Calculated properties

monoclinic CsRbHfBr4I2 [Cm]; PET-MAD-S 1.6 (machine-learned potential); E_f: -1.88 eV/atom
tetragonal Mg2Nb2Ti [I4/mmm]; optB88-vdW (remark: doubtful: it includes the strain energy of another functional's geometry); E_f: 0.13 eV/atom
tetragonal BaAuCuGe2 [I-4m2]; r²SCAN; E_f: -0.42 eV/atom
tetragonal Sc2ZrAg3 [P4/mmm]; vdW-DF-C09 (remark: doubtful: it includes the strain energy of another functional's geometry); E_f: -0.20 eV/atom